According to DFT (PBE), a germanium-for-gallium substitution in tetragonal AlAs₂Ga₂N (space group I4̄m2) (on 1 of 10 sublattice sites) has a calculated gap between filled and empty levels of 0.000 eV.
At the PBE0 level, monoclinic niobium diphosphide (NbP₂) (space group C2/m) shows a calculated gap between filled and empty levels of 0.000 eV.
According to PW91, a phosphorus-for-carbon substitution in trigonal C₂IY₃ (space group P3̄m1) (on 1 of 8 sublattice sites) has a calculated gap between filled and empty levels of 0.000 eV.
According to SCAN, triclinic ordered InP₀.₁₂₅Sb₀.₈₇₅ (space group P1) has a calculated gap between filled and empty levels of 0.000 eV.